Simulation summary

When a neutral Te vacancy (site 2 of 3) in Hf4S2Se3Te3 (P3m1) (36-atom cell, from the pure elements) is calculated with PBE+D3(BJ), the formation enthalpy is 2.76 eV.

We ran DFT (PBEsol) on orthorhombic Mo2 W3 (Fmmm) and found that its a-axis lattice constant is 3.145 Å, its unit cell dimension b is 4.450 Å, its c-axis length is 22.27 Å, its density ρ is 15.84 g/cc, its mean nearest-neighbour (NN) spacing is 2.724 Å and its min. internuclear distance is 2.723 Å.

When a neutral Ga vacancy (site 2 of 3) in GaAlAs2 (P1) (24-atom cell, from the pure elements) is calculated with PET-OMAD-S (machine-learned potential), the formation enthalpy is 3.34 eV.

We ran DFT (PBEsol) on the (0001) face of α-cobalt metal (P6₃/mmc) (d_slab = 7.9 Å) and found that its net magnetization is 1.70 μ_B/atom.

When the (010) face of thenardite (anhydrous sodium sulfate) (Fddd) (d_slab = 11.9 Å) is calculated with DFT-LDA, the calculated lowest direct bandgap is 4.567 eV.

We ran DFT (PBEsol) on the (101̄0) face of NiAs-type vanadium monophosphide (P6₃/mmc) (d_slab = 5.4 Å) and found that its DOS within ~0.2 eV of EF is 0.970 states/eV per atom.

When the (112̄0) face of hexagonal Ir1 Li1 (P6̄m2) (d_slab = 7.9 Å) is calculated with DFT-LDA, the DOS within ~0.2 eV of EF is 0.777 states/eV per atom.

We ran DFT (PBEsol) on the (100) face of rutile (titanium(IV) oxide) (d_slab = 11.5 Å) and found that its surface energy σ is 0.87 J/m2. Measurements on TiO2 (rutile, P42/mnm) find a mean surface energy of 2.2 J/m² (anhydrous surface).